Computed values

- O at a Σ = 13 (431)[-111] symmetric tilt GB in face-centred cubic Cu, one impurity atom per 0.98 nm²: DFT-r2SCAN (remark: this method missed its lab check) solute trapping energy at the most stable trap site relative to an interstitial site in bulk Cu, negative if trapped -1.21 eV
- a-SiO2 slab with 4.1 surface OH per nm², phenylphosphonic acid adsorbed, simulation cell cross-section 1.45 nm²: optB88-vdW//r2SCAN+rVV10 (remark: not checked against measurements; one patch of a glass that a learned potential made; the slab has a lower form) non-dissociative adsorption energy (negative if bound) -1.89 eV